| crystal | symmetry | theory | remark | enthalpy of formation [eV atom⁻¹] | lab value |
|---|---|---|---|---|---|
| Hf2NbN2 | R3m | LDA | doubtful: it includes the strain energy of another functional's geometry | -1.65 | - |
| TiYAl2O6 (titanium yttrium aluminum oxide) | P4/mmm | PBE | - | -2.69 | - |
| SnZn4O5 | R3m | PBE | - | -1.29 | - |
| rock-salt zinc oxide | - | LDA | - | -1.53 | ZnO (zincite, P63mc): formation enthalpy -348.3 kJ/mol (298 K) |
| Rb2N2O3S3 | Pm | PBEsol | - | -0.54 | - |
| NaLiFe2O4 (sodium lithium iron oxide) | Imma | PBE+U | - | -1.85 | - |
| Al2GaInSbAs3 | Amm2 | MACE-MPA-0 (machine-learned potential) | - | -0.32 | - |
| InAuO (indium gold oxide) | P4/mmm | AM05 | - | 0.08 | - |
| rock-salt boron phosphide | - | WC | - | 0.57 | BP (cubic, F-43m): formation enthalpy -27.6 kcal/mol, or -0.598 eV/atom (298 K) |
| Mg-In compound MgIn3 | Pm-3m | r2SCAN | - | -0.06 | - |
| SnGeTe2 | P4/mmm | PBEsol+SOC | doubtful: it includes the strain energy of another functional's geometry | -0.14 | - |
| Rb3Y2P3 (rubidium yttrium phosphide) | R-3m | revPBE | - | -0.57 | - |